a-SiO2 functionalized with OH at 4.1 groups/nm², C atom (in a molecule with no bond to the surface; bonded to 3 H and Hf; C-Hf 2.24 Å) of intact adsorbed HfCp2Me2, areal coverage of 0.69 per square nanometer
functional: PBEsol ΔSCF on r²SCAN+rVV10 geometries
remark: its lab check passed, but had no case like this; one small patch, and a learned potential made the glass; the surface is metastable, as it has a lower form
core-level C 1s binding energy (from the vacuum level of the adsorbate-free surface, calibrated to one measured line): 288.02 eV

bare Mo(110) slab, C atom (bonded to O and 2 C, and to Mo of the surface) of intact adsorbed acetylacetone (enol), areal coverage of 0.89 per square nanometer
functional: PBEsol ΔSCF on r²SCAN+rVV10 geometries
remark: its lab check passed, but had no case like this
core-level C 1s binding energy (from the Fermi level, calibrated to one measured line): 286.06 eV

bare m-HfO2(-111) surface, C atom (bonded to 2 F and 2 C; one of 4 alike) of intact adsorbed octafluorocyclobutane, areal coverage of 0.76 per square nanometer
functional: HSE06 ΔSCF on r²SCAN+rVV10 geometries
remark: its lab check passed, but had no case like this
core-level C 1s binding energy (from the vacuum level of the adsorbate-free surface, calibrated to one measured line): 297.04 eV

bare Ru(0001) slab, C atom (in C6H6N; bonded to N and 2 C) of the adsorbed product of the step aniline → NHPh* + H* (aniline dissociates at a bond to H), areal coverage of 0.99 per square nanometer
functional: PBEsol ΔSCF on r²SCAN+rVV10 geometries
remark: its lab check passed, but had no case like this; the product may have lower forms
core-level C 1s binding energy (from the Fermi level, calibrated to one measured line): 285.54 eV

a-Al2O3 functionalized with OH at 7.2 groups/nm², C atom (bonded to 3 H and C) of intact adsorbed EtOH, areal coverage of 0.90 per square nanometer
functional: HSE06 ΔSCF on r²SCAN+rVV10 geometries
remark: one small patch, and a learned potential made the glass; the surface is metastable, as it has a lower form
core-level C 1s binding energy (from the vacuum level of the adsorbate-free surface, calibrated to one measured line): 290.71 eV